{"formula": "trigonal Hf6CO2", "sg": "P-31m", "xc": "PBEsol", "C33 [GPa]": 311.7, "C44 [GPa]": 76.72, "VRH Poisson's ratio": 0.298, "longitudinal sound speed in the polycrystalline material [km/s]": 4.673, "transverse sound velocity vt of the polycrystalline aggregate [km/s]": 2.506, "Debye temperature (elastic) [K]": 336.1}